Calculated properties

## amorphous indium gallium zinc oxide with an atomic ratio of In:Ga:Zn = 1:2:1, H on metal at an O vacancy holding one H (charge -1; with two electrons trapped on metals)
DFT (r2SCAN) results
remark: such values missed their lab check, which had only other elements; a learned potential made the glass; some sites may ionize in a larger cell; some sites aren't minima in HSE06; some sites include a lasting rearrangement of the glass; most sites are probably less stable than at charge +1
mean magnitude of the ²H quadrupolar coupling constant C_Q over 28 sites: 0.069 MHz
smallest ²H NMR quadrupolar coupling magnitude C_Q in a set of 28 sites: 0.029 MHz
upper end of the range of ²H C_Q magnitudes at 28 sites: 0.089 MHz
standard deviation (1σ) of the magnitude of the ²H quadrupolar coupling constant C_Q over 28 sites: 0.015 MHz
²H quadrupole coupling constant magnitude C_Q averaged over the 4 sites where the ²H bonds to 1 Ga: 0.078 MHz
²H quadrupole coupling constant magnitude C_Q averaged over the 5 sites where the ²H bonds to 2 Ga: 0.078 MHz